Simulation summary

optB88-vdW//rev-vdW-DF2 run on reaction Rh(C2H4)2(acac)* → Rh(C2H4)2* + acac* on Rh(211) precovered with 7.9 NH per nm², 1.78 nm² cell, acac: acetylacetonate (remark: the same calculation in rev-vdW-DF2 missed its lab check on clean surfaces' barriers; it binds differently on the clean surface) finished: ΔΔE_TS (covered − clean, each vs. gas phase) = 2.78 eV
RPBE//rev-vdW-DF2 run on Mo(acac)2* → Mo(acac)* + acac* on Mo(111), acac: acetylacetonate (remark: this method puts whole depositions too far uphill) finished: energy of reaction with all species adsorbed separately = -0.19 eV
DD-r2SCAN run on rutile germanium dioxide, N incorporated on the O sublattice (N_O), net spin 0 μB at charge +5 and 1 μB at charge +4, in a metastable form at charge +5 (remark: it has rearranged away from the named sites; the same atoms are lower as another defect; an unsure charge correction) finished: offset ΔQ of the potential energy curve minima for charge states +5 and +4 = 2.63 amu^½ Å, maximum atomic displacement between charge states +5 and +4 = 0.27 angstrom
RPBE//r2SCAN+rVV10 run on hydroxylated (111) surface of bixbyite-type In2O3, bearing 3.4 bridging OH groups per square nanometre, reaction O-H* + O-In(NMe2)2* → (O)2In(NMe2)* + HNMe2 (later ligand exchange; following O-H* + In(NMe2)3 → O-In(NMe2)2* + HNMe2; the grafted In is bonded to two O of the surface), 1.78 nm² cell (remark: not checked against measurements; other bonds change too) finished: reaction energy including product desorption = 0.97 eV, product desorption energy = 1.04 eV
DFT (PBEsol) run on iridium(111) carrying a quarter monolayer of oxygen in fcc hollows, (2×2), band of the symmetric C-H stretch of CH3 bonded to Pt (3 modes per cell) at the reacting site after the step Pt(MeCp)Me3 → C9H15Pt* + H* (Pt(MeCp)Me3 dissociates at a C-H bond of the ring's methyl), 1.0 nm² cell (remark: such values missed their lab check in r2SCAN+rVV10; the product may have lower forms) finished: intensity-weighted average harmonic wavenumber = 2955 cm⁻¹
r2SCAN+rVV10 run on Bi3SbTe6 [R-3m], interstitial Au, an ordered alloy finished: closest gold–bismuth distance, charge state -1 = 2.69 angstrom
RPBE//r2SCAN+rVV10 run on (110) surface of germanium with one H atop every top-layer Ge atom, etch step (*Ge)GeF3 + F(g) → *Ge• + GeF4(g) (F• breaking the last Ge-Ge back bond; once the site has reacted with 2 HF), 1.36 nm² cell (remark: r2SCAN+rVV10 missed its lab check on barriers; no saddle was found; semilocal DFT tends to lower or remove radicals' barriers) finished: overall activation energy with desorption included, taken as the largest climb from any state to a later one = 0.00 eV
r2SCAN ΔSCF on r2SCAN+rVV10 geometries run on bare NiSi(010), in the setting Pnma, whose b is the shortest axis, C atom (bonded to O and Ni) of intact adsorbed Ni(CO)4, coverage 0.89 per nm² (remark: its lab check passed, but had no case like this; the thin slab distorts; the surface is metastable, as it has a lower form; partly dissociated, with a bond stretched by over 18%; at best metastable, as a reacted form is lower) finished: C 1s BE (vs. E_F, one-point calibration to experiment) = 286.40 eV
DFT (PBEsol) run on single Zr adatom on monolayer WS2 (remark: the same calculation in r2SCAN+rVV10 missed its lab check on metal adatoms; a closer site of lower spin may have been missed; the adatom is metastable, as it's lower once it enters or rearranges the surface) finished: E_ad, free-atom reference (negative for exothermic adsorption) = -2.827 eV
HSE06 hybrid DFT run on gallium phosphide (GaP), Te incorporated on the P sublattice neighboring the H interstitial (Te_P–H_i), charge +1, spin 1/2, about Cs symmetry, nucleus: Ga with 4 P at 2.36 to 2.62 Å, with the most spin (remark: this charge is never the stable one; the isotropic part lacks core polarization) finished: A_iso(⁶⁹Ga) = 1216 MHz, anisotropic part (A∥ − a_iso)/2 of the ⁶⁹Ga hyperfine interaction = 65.5 MHz
r2SCAN+rVV10 run on free-standing 4-cation-layer (0001) slab of hexagonal P-3m1 La2O3, indexed on a 3.9 × 3.9 × 6.1 Å cell, at -2% biaxial strain, bare (remark: not checked against measurements) finished: surface energy per unit area (mean of both faces, relative to the equally strained crystal) = 0.89 J m-2, energy relative to the bulk hexagonal (P-3m1) phase without strain = 381.8 meV per cation, energy of the equally strained crystal that it was cut from relative to the bulk hexagonal (P-3m1) phase without strain = 25.0 meV per cation, vacuum-level difference ΔE_vac between the two sides (absolute value) = 0.00 eV
LAK with a full core hole on r2SCAN geometries run on a-In-Ga-O (cation ratio In:Ga = 1:5), O atom (of a hydroxyl; neighbours Ga at 1.90 Å (which has 4 O), In at 2.27 Å (6 O), In at 2.35 Å (6 O); H at 0.972 Å; 0.97 Å from the defect) at interstitial H (charge +1; as a hydroxyl; nearest metals Ga at 2.3 Å, In at 2.6 Å, Ga at 2.7 Å, In at 2.9 Å and In at 2.9 Å) (remark: such values missed their lab check; a learned potential made the glass) finished: E_onset(with defect) − E_onset(without defect) for the same atom's O K-edge absorption = 2.14 eV, O K-edge absorption centroid shift relative to the same atom without the defect = 0.97 eV